Within r2SCAN+rVV10, the 180° domain wall on the (11-20) plane in wurtzite ZnSe (armchair polarity inversion boundary) is found to have an average length of the bonds formed by Zn within a ferroelectric domain of 2.444 Å, a mean Zn bond length at the domain wall of 2.444 Å and an average Zn bond length at the saddle point of domain-wall motion of 2.434 Å.

the 180° domain wall on the (11-20) plane in wurtzite ZnS (armchair IDB, -2% biaxial strain in the c-plane) was studied in r2SCAN+rVV10, where its average length of the bonds formed by Zn within a ferroelectric domain equals 2.306 Å, its mean Zn bond length at the domain wall equals 2.301 Å and its average Zn bond length at the saddle point of domain-wall motion equals 2.292 Å.

a perovskite (SrTiO$_3$)_4 cell with Zn occupying 1 and Ta occupying 2 of the Ti positions (most stable arrangement identified, P1 cell fully relaxed at 0 GPa) was studied in r2SCAN+rVV10 (remark: not checked against measurements), where its average Zn bond length equals 2.063 Å, its shortest Zn bond length equals 2.054 Å, its CN_eff(Zn) equals 6, its largest zinc shift from the ideal position equals 0.00 Å and its largest oxygen shift from the ideal position equals 0.31 Å.